DFT results

| formula | symmetry | case | functional | remark | result |
|---|---|---|---|---|---|
| ZrAl7 | Fm-3m | - | PBEsol | without LO-TO splitting | highest phonon wavenumber at q = 0 (without LO–TO splitting) 341 cm^-1 |
| TiSnPtS6 | R3, rhombohedral | at 2 GPa | rVV10 | - | mean atomic volume 20.3 A^3/atom |
| Ti2V3Pd | R-3m, rhombohedral | - | HSE12 | - | mean atomic volume 14.6 A^3/atom |
| ordered Cs2Mo0.5W0.5O2S2 | C2, monoclinic | - | PBEsol | - | polycrystalline shear wave velocity 1.157 km/s; Debye temperature from elastic constants 126.5 K |
| V2Os | P-3m1 | - | optB88-vdW | - | computed band gap 0.00 eV |
| BaCF | C2/m, monoclinic | ε_biax = +2.4% in the (001) plane | DD-RSH-CAM | - | computed E_g (direct) 6.747 eV |
| Ti2Nb3Fe | R-3m, rhombohedral | - | revTPSS | - | electronic DOS in a window of about ±0.4 eV centered on the Fermi energy 0.893 states/eV per atom |
| BaLa2ZnTe5 | I4/mcm, tetragonal | - | PBEsol | without LO-TO splitting | highest phonon wavenumber at q = 0 (without LO–TO splitting) 217 cm^-1 |
| SrCaAgP | F-43m, cubic | - | PBEsol | - | longitudinal wave velocity of the polycrystalline aggregate 4.300 km/s; polycrystalline shear wave velocity 2.449 km/s; Debye temperature from elastic constants 281.0 K |
| HfRuCoZn | F-43m, cubic | keeping the HfRuCoAl lattice | HSE06 | - | electronic DOS in a window of about ±0.2 eV centered on the Fermi energy 0.846 states/eV per atom; near-E_F spin polarization -79.64 %; largest atomic spin magnetic moment 1.568 μ_B |
| ZrNi4In | F-43m | - | r2SCAN+rVV10 | - | electronic DOS in a window of about ±0.2 eV centered on the Fermi energy 0.819 states/eV per atom |
| Sr5MgO6 | C2/m, monoclinic | ε_biax = +2% in the (100) plane | LDA (VWN) | - | computed E_g (direct) 3.183 eV |
| MoRu2IrAl2 | I4mm | - | HSE06 | - | computed band gap 0.00 eV |
| Sr2ZrAlO6 | Fm-3m, cubic | - | HSE12+SOC | - | electronic DOS in a window of about ±0.2 eV centered on the Fermi energy 0.341 states/eV per atom |
| TaRuCo | P63/mmc, hexagonal | at 6 GPa | SG4 | - | electronic DOS in a window of about ±0.2 eV centered on the Fermi energy 0.643 states/eV per atom |
| Sr2SH2 | I4/mmm, tetragonal | - | PET-MAD-S 1.6 (machine-learned potential) | - | mean atomic volume 18.8 A^3/atom |